Calculated properties

| compound | symmetry | case | experiment | method | remark | result |
|---|---|---|---|---|---|---|
| NaLi2MoF6 | R-3 | +3% uniaxial strain along [0001], other dimensions held | - | LC-ωPBE | - | lowest optical phonon at the zone centre (negative if imaginary) 100.6 cm⁻¹ |
| scheelite-type HfSiO4 | I41/a | +2.4% biaxial strain in the (110) plane, other dimensions held | - | r²SCAN | - | mean distance to the nearest neighbour 1.742 Å; shortest distance from Si to its first shell of neighbours 1.661 Å; longest distance from Si to its first shell of neighbours 1.670 Å |
| Ir2MgGa | Fm-3m | - | - | HSEsol | - | calculated band gap 0.00 eV |
| dititanium nitride | R-3m | - | - | HSE | doubtful: the cell is unstable against strain in DFT | elastic constant C11 362.8 GPa; elastic constant C12 117.5 GPa; elastic constant C13 91.94 GPa; elastic constant C33 345.1 GPa; elastic constant C44 -13.35 GPa |
| InSiCN | P3m1 | - | - | GGA-PBEsol | - | energy of formation -0.12 eV per atom |
| AuAg | I41/amd | - | Ag0.5Au0.5 (alloy, Fm-3m): formation enthalpy -0.95 kcal/mol (solid solution) | GGA-PBEsol | - | energy of formation -0.06 eV per atom |
| TiTaNb2 | F-43m | - | - | BEEF-vdW | - | volume 17.9 Å³ per atom |
| AgCu | P63/mmc | in the unit cell of SnCu | - | M06-SX | - | density of states within about 0.2 eV of the Fermi level 0.210 states/eV per atom; mean Fermi velocity 11.34 10⁵ m/s |
| Sn4S5 | I4/m | - | - | r²SCAN | - | volume 24.5 Å³ per atom |
| Ta3Al5 | Pmmm | - | - | GGA-PBEsol | without LO-TO splitting | top optical phonon 354 cm⁻¹ |
| KHg2GaTe4 | I-42m | - | - | GGA-PBEsol | - | volume 34.7 Å³ per atom |
| Al2SnSe | I-42d | in the unit cell of Al2SnTe | - | DSH | - | calculated smallest direct gap 0.881 eV |